r2SCAN+rVV10 predicts that a single SnSe sheet adopting the SnS crystal structure (at +1% biaxial strain, relaxed from a polar start) (remark: not checked against measurements) has a distance from 5-fold coordinated tin to the nearest selenium atom of 2.69 Å and a maximum Sn-Se distance for Sn with 5 neighbors of 3.41 Å.